Q: What does WC give for anti-rutile dititanium nitride (uniaxial strain ∥ [110]: -1.5%)?
A: The average DOS within approximately ±0.2 eV of the Fermi level is 0.490 states/eV per atom.

Q: What does DFT-LDA give for chromium tetraboride (CrB$_{4}$) (#71) (uniaxially strained by +1.6% along [100], zero transverse strain)?
A: The average DOS within approximately ±0.2 eV of the Fermi level is 0.115 states/eV per atom, the E$_{strained}$ − E$_{unstrained}$ is 2.772 meV atom⁻¹ and the σ (uniaxial, tension positive) is 7.824 GPa.

Q: What does HSE06 hybrid DFT give for ordered Sn$_{0.5}$Ge$_{0.5}$ (#164) (external pressure of 1 GPa)?
A: The average DOS within approximately ±0.2 eV of the Fermi level is 0.134 states/eV per atom.

Q: What does LAK give for MgTi$_{5}$ (#187) (external pressure of 10 GPa)?
A: The average DOS within approximately ±0.2 eV of the Fermi level is 0.737 states/eV per atom.

Task: estimate the DFT (PBEsol) result for YNbGe (#129) (remark: doubtful: the average over energy may be far from the value at the Fermi level itself, and can even change the other way).
Answer: average DOS within approximately ±0.2 eV of the Fermi level 1.069 states/eV per atom

Task: estimate the DFT-LDA result for Ru$_{5}$Pt (#189).
Answer: average DOS within approximately ±0.2 eV of the Fermi level 0.843 states/eV per atom

Q: What does DFT (PBEsol) give for VNb$_{2}$C$_{2}$ (#166)?
A: The average DOS within approximately ±0.2 eV of the Fermi level is 0.436 states/eV per atom, the VRH shear modulus G is 140.2 GPa, the VRH-averaged elastic modulus E is 354.5 GPa, the elastic modulus C$_{11}$ is 464.5 GPa, the elastic modulus C$_{12}$ is 112.8 GPa and the elastic modulus C$_{13}$ is 162.8 GPa.

Q: What does DFT-LDA give for YIrGa5 (P4/mmm)?
A: The average DOS within approximately ±0.2 eV of the Fermi level is 0.272 states/eV per atom.

Q: What does TM give for Ta$_{3}$NbW$_{2}$C$_{3}$ (#156)?
A: The average DOS within approximately ±0.2 eV of the Fermi level is 0.350 states/eV per atom.

Task: estimate the rev-vdW-DF2 result for infinite-layer CaCuO$_{2}$ (uniaxial strain ∥ [100]: +2%).
Answer: average DOS within approximately ±0.2 eV of the Fermi level 0.184 states/eV per atom, average band velocity magnitude at E$_{F}$ 6.544 10⁵ m/s, E$_{strained}$ − E$_{unstrained}$ 3.207 meV atom⁻¹ and σ (uniaxial, tension positive) 4.186 GPa

Q: What does DFT (PBEsol) give for MgYPdAg (#216)?
A: The average DOS within approximately ±0.2 eV of the Fermi level is 0.625 states/eV per atom, the average band velocity magnitude at E$_{F}$ is 6.178 10⁵ m/s, the VRH shear modulus G is 20.52 GPa, the VRH-averaged elastic modulus E is 57.03 GPa, the isotropically averaged Drude plasma energy is 6.030 eV and the ρ$_{0λ}$ averaged over transport directions is 9.292 10⁻¹⁶ Ω m².

Q: What does SCAN+rVV10 give for Sc$_{3}$ZnAl$_{2}$ (#123) ((110) in-plane biaxial strain of -3%)?
A: The average DOS within approximately ±0.2 eV of the Fermi level is 0.510 states/eV per atom, the E$_{strained}$ − E$_{unstrained}$ is 26.71 meV atom⁻¹ and the mean in-plane stress σ$_{∥}$ (positive = tensile) is -7.033 GPa.

Q: What does N12 give for MoCu (#51) (constrained to the MoPt lattice)?
A: The average DOS within approximately ±0.2 eV of the Fermi level is 0.822 states/eV per atom and the average band velocity magnitude at E$_{F}$ is 3.739 10⁵ m/s.

Task: estimate the r²SCAN+SOC result for LaRu (#221) (constrained to the YRu lattice).
Answer: average DOS within approximately ±0.2 eV of the Fermi level 0.658 states/eV per atom, average band velocity magnitude at E$_{F}$ 6.269 10⁵ m/s, isotropically averaged Drude plasma energy 6.208 eV and ρ$_{0λ}$ averaged over transport directions 8.645 10⁻¹⁶ Ω m²

Q: What does vdW-DF-cx give for TiWSe2Te2 (P-6m2) (on the lattice of NbWSe2Te2)?
A: The average DOS within approximately ±0.2 eV of the Fermi level is 0.433 states/eV per atom.

Q: What does GAM give for Ca3AgMg2 (P4/mmm)?
A: The average DOS within approximately ±0.2 eV of the Fermi level is 0.796 states/eV per atom.